r2SCAN meta-GGA gives interstitial N in IrSi (Pnma) (most stable site, N next to 1 Si and 3 Ir) a N Bader charge of -1.36 e and a volume of the N atom's Bader basin of 9.5 Å³.
r²SCAN on r²SCAN+rVV10 geometries predicts that an N atom (bonded to 2 H and N, and to Si of the surface) of intact adsorbed N2H4 on F-terminated Si(100)-(2×1) (one F per dimer atom) (adsorbate coverage of 0.85 per nm²) has a Bader atomic charge q(N) in the electronic ground state of -0.91 e, a Bader charge on N in the core-hole state, including the charge of the hole of -1.03 e and an adsorbate Bader electron gain in the core-hole state (overstates charge transfer) of 0.24.
r2SCAN meta-GGA predicts that a substitutional C impurity at the Si site neighboring a N vacancy defect in β-silicon nitride (charge -1, on the N site with 3 Si at 1.73 to 1.74 Å, atom: N with 1 C at 1.55 Å and 2 Si at 1.72 to 1.73 Å, 1.6 Å from the defect) (remark: the vacancy's electrons may be shared out unevenly) has a ground-state q_Bader(N) of -1.91 e and a Δq_Bader(N) relative to the pristine bulk of 0.40 e.
r²SCAN on r²SCAN+rVV10 geometries predicts that a surface N atom (bonded to 4 Ta, and to Si of the adsorbate; 0.3 Å above the adsorbate-free surface's top heavy atom) beside intact adsorbed SiMe2(NMe2)2 on clean, distorted cubic TaN(100) surface (adsorbate coverage of 0.65 per nm²) (remark: the thin slab distorts; the surface is metastable, as it has a lower form; partly dissociated, with a bond stretched by over 18%) has a Bader atomic charge q(N) in the electronic ground state of -1.84 e and a Bader charge on N in the core-hole state, including the charge of the hole of -1.53 e.
r2SCAN meta-GGA predicts that a native N interstitial in aluminum nitride (q = +3) has an atoms-in-molecules (AIM) charge of one nitrogen atom 0.0 Å from the defect's center of -0.18 e, an atoms-in-molecules (AIM) charge of one nitrogen atom 1.1 Å from the defect's center of -0.43 e, an atoms-in-molecules (AIM) charge of one aluminum atom 2.3 Å from the defect's center of 2.40 e, a 2-atom average of the Al net atomic charge (Bader) at 2.4 Å from the defect center of 2.37 e, a 2-atom average of the N net atomic charge (Bader) at 2.6 Å from the defect center of -2.31 e and a 2-atom average of the N net atomic charge (Bader) at 2.7 Å from the defect center of -2.33 e.
r²SCAN (VASP) gives substitutional N on the Sb site at the (111) intrinsic stacking fault in indium antimonide (F-43m, no. 216) (q = 0) a Bader charge of N at the site nearest the fault plane of -1.2 e, a distance from N on the site closest to the fault plane to its nearest In neighbor of 2.293 Å, an off-center displacement of N at the site closest to the fault plane of 0.02 Å, a Bader charge of N far from the fault of -1.2 e, a minimum N–In distance far from the fault plane of 2.296 Å and an off-site shift Δr(N) at a site remote from the fault of 0.01 Å.
r²SCAN on r²SCAN+rVV10 geometries gives an N atom (bonded to 2 N, and to Si of the surface) of intact adsorbed benzotriazole on bare C54-TiSi2(001) (coverage 0.64 per nm²) (remark: the thin slab distorts; the surface is metastable, as it has a lower form) a Bader atomic charge q(N) in the electronic ground state of -0.65 e, a Bader charge on N in the core-hole state, including the charge of the hole of -0.67 e and an adsorbate Bader electron gain in the core-hole state (overstates charge transfer) of 0.65.
r2SCAN meta-GGA gives an extra N atom in amorphous Ta2N (in one cell, at the most stable site, with nearby atoms Ta 2.10, Ta 2.11, Ta 2.15, Ta 2.17, Ta 2.20, Ta 2.22 Å away) (remark: a learned potential made the glass) a q_Bader(N) of -1.76 e, an approximate partial volume of N of 2.7 Å³ and a maximum atomic displacement in the host (occurring for Ta) of 0.32 Å.
r²SCAN on r²SCAN+rVV10 geometries predicts that an N atom (in C6H18HfN3; bonded to 2 C and Hf, and to Hf of the surface) of the adsorbed product of the step O-H* + Hf(NMe2)4 → O-Hf(NMe2)3* + HNMe2 on non-crystalline HfO2 carrying 6.7 OH per nm² of surface (adsorbate coverage of 0.84 per nm²) (remark: one small patch, and a learned potential made the glass; the product may have lower forms) has a Bader atomic charge q(N) in the electronic ground state of -1.30 e, a Bader charge on N in the core-hole state, including the charge of the hole of -1.22 e and an adsorbate Bader electron gain in the core-hole state (overstates charge transfer) of 0.20.
r²SCAN on r²SCAN+rVV10 geometries gives an N atom (in a molecule with no bond to the surface; bonded to 2 C and Si; accepting an H bond from O; one of 2 alike) of intact adsorbed SiMe2(NMe2)2 on non-crystalline SiO2 carrying 4.1 OH per nm² of surface (adsorbate coverage of 0.69 per nm²) (remark: one small patch, and a learned potential made the glass; the surface is metastable, as it has a lower form) a Bader atomic charge q(N) in the electronic ground state of -1.51 e, a Bader charge on N in the core-hole state, including the charge of the hole of -1.32 e, an adsorbate Bader electron gain in the core-hole state (overstates charge transfer) of 0.10 and a CLS_max − CLS_min for N 1s over like atoms (initial state) of 0.14 eV.
r2SCAN meta-GGA predicts that an extra N atom in amorphous Ta4N5 (in one cell, at the highest saddle of the easiest endless path, with nearby atoms Ta 1.87, Ta 1.93, Ta 2.06 Å away) (remark: a learned potential made the glass) has a q_Bader(N) of -1.32 e, an approximate partial volume of N of 8.9 Å³ and a maximum atomic displacement in the host (occurring for Ta) of 0.42 Å.
r²SCAN on r²SCAN+rVV10 geometries predicts that an N atom (bonded to 2 C and Hf, and to Ti of the surface; N-C 1.46 to 1.47 Å, N-Hf 2.29 Å, N-surface Ti 2.28 Å; one of 2 alike) of intact adsorbed HfCp(NMe2)3 on bare TiN(100) (coverage 0.86 per nm²) has a Bader atomic charge q(N) in the electronic ground state of -1.29 e.
r²SCAN on r²SCAN+rVV10 geometries gives an N atom (in C8H24N4Ta; bonded to 2 C and Ta; N-C 1.45 Å, N-Ta 2.04 Å) of reacted Ta(NMe2)5 (split into C8H24N4Ta (on Al and Ru), C2H5N (on Al and Ru) and H (on Ru)) on bare (110) face of RuAl (adsorbate coverage of 1.00 per nm²) (remark: other products may be lower) a Bader atomic charge q(N) in the electronic ground state of -1.27 e.
r2SCAN meta-GGA gives C on N's site next to O on N's site in BN (F-43m) (charge 0) a 4-atom average of the N net atomic charge (Bader) at 3.4 Å from the defect center of -2.20 e, an atoms-in-molecules (AIM) charge of one nitrogen atom 3.8 Å from the defect's center of -2.20 e and an atoms-in-molecules (AIM) charge of one nitrogen atom 3.9 Å from the defect's center of -2.20 e.
r²SCAN on r²SCAN+rVV10 geometries gives an N atom (in C6H15NSi; bonded to 2 C and Si) of reacted SiH3(NiPr2) (split into C6H15NSi (on Co) and 2 × H (on Co)) on bare Co(0001) (coverage 1.19 per nm²) (remark: other products may be lower; the hole is probably overscreened in this small cell) a Bader charge on N in the core-hole state, including the charge of the hole of -1.34 e and an adsorbate Bader electron gain in the core-hole state (overstates charge transfer) of 0.73.
r2SCAN meta-GGA gives an extra N atom in amorphous Ti37Al27C36 (in one cell, at the most stable site, with nearby atoms Al 1.95, Ti 2.04, Ti 2.07, Ti 2.16, Ti 2.23, Ti 2.50 Å away) (remark: a learned potential made the glass) a q_Bader(N) of -1.96 e, an approximate partial volume of N of 2.8 Å³ and a maximum atomic displacement in the host (occurring for C) of 1.19 Å.